Simulation summary

DFT-LDA predicts that monoclinic Cd2TeSe [Cm] has a volume of 29.7 Å³/atom.
DFT-LDA predicts that tetragonal zirconium indium nitride (ZrInN2) [P4/mmm] (1/1 SL) has a density of states within about 0.4 eV of the Fermi level of 0.275 states/eV per atom.
optB88-vdW gives tetragonal lead titanium oxide [P4mm] (+1% (001) biaxial strain) a calculated band gap of 1.74 eV.
DFT (PBEsol) gives trigonal Ag-Cu-Al compound Ag2CuAl [P3m1] a lattice constant a of 2.834 Å, a lattice constant c of 8.669 Å, a density of 8.431 g/cm³ and a mean distance to the nearest neighbour of 2.624 Å.
DFT (r2SCAN) gives cubic boron monoarsenide (-3% (001) biaxial strain) an electron effective mass of 0.28 m_e.
DFT (r2SCAN) predicts that tetragonal tin silicide (SnSi7) [I-42m] has a density of 3.025 g/cm³, a mean distance to the nearest neighbour of 2.382 Å, a lattice constant a of 5.577 Å, a lattice constant c of 11.13 Å and a mean distance from the Sn site to its 4 nearest neighbours of 2.560 Å.
DFT (r2SCAN) predicts that AlB2-type hafnium diboride has a resistivity times mean free path, ρλ (along c) of 23.79 10⁻¹⁶ Ω m².
DFT (PBEsol) predicts that tetragonal InAl2P2Sb [I-4m2] has a bulk modulus of 67 GPa.